DFT results

[r2SCAN+U] SrNi(SeO4)2 (space group #148), (0001)-oriented surface, top layer half a plane of Sr, then O, from the bulk band edges: E_vac − E_CBM = 2.12 eV
[HSE] SrY2RhO6 (space group #14), (010)-oriented surface, top layer O, then O, O and Y, from the bulk band edges: E_vac − E_CBM = 3.17 eV